We ran r2SCAN on a pair made of N substituting for O and N substituting for O in argutite (germanium(IV) oxide) (charge +2, atom: Ge with 4 O at 1.72 to 1.97 Å and 1 N at 1.82 Å, 1.8 Å from the defect) and found that its ground-state Bader charge of Ge is 2.47 e and its change in Ge Bader charge relative to the perfect crystal is -0.11 e.
We ran r2SCAN on r2SCAN+rVV10 geometries on a surface Ge atom (bonded to 3 Ge, and to F of the adsorbate; 0.4 Å below the adsorbate-free surface's top heavy atom) beside reacted XeF2 (split into Xe (with no bond to the surface) and 2 × F (on Ge)) on clean Ge(100)-p(2×2) surface with asymmetric dimers (coverage 0.78 per nm²) (remark: other products may be lower) and found that its ground-state Bader charge of Ge is 0.62 e and its Bader charge on core-ionised Ge, counting the hole's positive charge is 0.43 e.
When an interstitial H atom in zinc-blende GeSi (F-43m, #216) (an ordered alloy, charge -1, atom: Ge with 4 Si at 2.42 to 2.63 Å, 4.2 Å from the defect) is calculated with r2SCAN, the ground-state Bader charge of Ge is -0.26 e and the change in Ge Bader charge relative to the perfect crystal is 0.09 e.
We ran r2SCAN on Ge solute atom at an Ga lattice site near the I2 SF on (0001) of gallium mononitride (P63mc, #186) (charge +1) and found that its Bader charge of Ge at the site nearest the fault plane is 2.05 e, its nearest-neighbour distance of Ge at the site closest to the fault plane is 1.883 Å, its Bader charge of Ge far from the fault is 2.07 e and its shortest bond length of Ge in the bulk-like region away from the fault is 1.882 Å.
When Ge substituting for Al at the (111) coherent twin boundary in aluminium (Fm-3m, #225) is calculated with r2SCAN (VASP), the Bader charge of Ge at the site nearest the fault plane is -1.3 e, the closest germanium–aluminum contact at the position nearest the plane of the fault is 2.835 Å, the Ge off-site displacement (site nearest the fault plane) is 0.00 Å, the Bader charge of Ge far from the fault is -1.3 e, the shortest Ge–Al bond length far from the fault is 2.839 Å and the off-center displacement of Ge far from the fault is 0.00 Å.